Simulation summary

HfNbTi2O8 (space group Cmmm, no. 65) was studied in PBEsol (remark: without LO-TO splitting), where its highest optical phonon frequency at Γ equals 711 cm-1.
BaAgF5 (space group P-1, no. 2) was studied in SevenNet-l3i5 (machine-learned potential) (remark: without LO-TO splitting), where its highest optical phonon frequency at Γ equals 525 cm-1.
Within PBEsol, WMoSi2 (space group P4mm, no. 99) (remark: without LO-TO splitting) is found to have a highest optical phonon frequency at Γ of 382 cm-1.
Within EAM (force field), FeNi6 (space group R-3, no. 148) (remark: without LO-TO splitting) is found to have a highest optical phonon frequency at Γ of 354 cm-1.
Within PET-OMat-S (machine-learned potential), CoCu5Sn6 (space group R-3, no. 148) (remark: without LO-TO splitting) is found to have a highest optical phonon frequency at Γ of 222 cm-1.
Within PBEsol, InB2P2As (space group P3m1) (remark: without LO-TO splitting) is found to have a highest optical phonon frequency at Γ of 705 cm-1.
RuRh3 (space group I4/mmm) was studied in PBEsol (remark: without LO-TO splitting), where its highest optical phonon frequency at Γ equals 230 cm-1.
Within EAM (force field), MgZr3 (space group Pmmn) (remark: without LO-TO splitting) is found to have a highest optical phonon frequency at Γ of 301 cm-1.
Cd5S3Te2 (space group R3m, no. 160) was studied in PET-MAD-S 1.6 (machine-learned potential) (remark: without LO-TO splitting), where its highest optical phonon frequency at Γ equals 288 cm-1.
Within PET-OMat-S (machine-learned potential), ScIn3S6 (space group P2_1/m, no. 11) (remark: without LO-TO splitting) is found to have a highest optical phonon frequency at Γ of 331 cm-1.
MnAlSi (space group Pnma) was studied in PET-OMat-S (machine-learned potential) (remark: without LO-TO splitting), where its highest optical phonon frequency at Γ equals 503 cm-1.
Within SevenNet-l3i5 (machine-learned potential), Hf3RhCo2 (space group P4/mmm) (remark: without LO-TO splitting) is found to have a highest optical phonon frequency at Γ of 154 cm-1.